Q: What does DFT-PBEsol give for Co₄NiSi₁₀ (R3̄m) (+3% (0001) biaxial strain)?
A: The strain normal to the (0001) plane is -1.957 %.

Q: What does DFT-PBEsol give for SnPb₃C₄ (P3m1)?
A: The formation energy is 1.29 eV/atom.

Task: estimate the DFT-PBE result for Cr₅Te₈ (P3̄m1) ((0001)-plane biaxial strain: +2%, cell clamped out of plane).
Answer: density of states within about 0.4 eV of the Fermi level 0.457 states/eV per atom, spin polarisation near the Fermi level 67.51 %, largest spin moment on one atom 3.127 μB, energy relative to the unstrained cell 6.426 meV/atom and mean in-plane stress, positive in tension 1.883 GPa

Q: What does DFT-HSE06 give for a two-dimensional crystal of AlN?
A: The calculated smallest direct gap is 4.861 eV.

Task: estimate the DFT-PBE result for LaYO₃ (P3m1).
Answer: formation energy -3.39 eV/atom

Q: What does DFT-PBEsol give for IrAl₂ (P4/mmm)?
A: The density of states within about 0.2 eV of the Fermi level is 0.318 states/eV per atom, the mean Fermi velocity is 8.544 10⁵ m/s, the shear modulus (Hill average) is 75.90 GPa, the Young's modulus (Hill average) is 195.8 GPa, the elastic constant C11 is 299.3 GPa and the elastic constant C12 is 42.00 GPa.

Q: What does DFT-PBE give for Ge3C (P-4m2) (remark: without LO-TO splitting)?
A: The highest zone-center phonon frequency is 536 cm-1.

Task: estimate the DFT-PBEsol result for Cu4In3GaO8 (C2/m).
Answer: calculated band gap 0.37 eV